{"formula": "triclinic CaSi₂O₅", "case": "Al_Si center, Wyckoff site 1a, x = 0, y = 0, z = 0", "xc": "r²SCAN with HSE06 band edges", "remark": "further charges may be stable", "emission linewidth at 300 K for electron capture by the 0 charge state [eV]": 0.89}
{"formula": "Ir₂LaB₂C", "sg": "I4/mmm", "xc": "r2SCAN", "heat of formation [eV atom⁻¹]": -0.64}